First-principles data

Within r2SCAN, Fe2Pa in Fd-3m, No. 227 is found to have a largest atomic magnetic moment of 2.31 Bohr magnetons, a spontaneous magnetization of 0.71 T and an absolute DOS spin polarization at EF of 27 %.

Fe9Si in P63/mmc was studied in r2SCAN, where its largest atomic magnetic moment equals 2.82 Bohr magnetons, its spontaneous magnetization equals 2.26 T, its absolute DOS spin polarization at EF equals 36 % and its min(E_non-FM) − EFM equals 116.6 meV per magnetic atom.

CuGaPt2 in Pmmn, No. 59 was studied in r2SCAN, where its density ρ equals 15.57 g/cm^3, its cohesive energy equals 5.00 eV atom⁻¹ and its density of states at the Fermi level equals 0.29 per eV per atom.

F8H2Mo in C2, No. 5 was studied in r2SCAN+rVV10, where its E_f equals -2.28 eV atom⁻¹.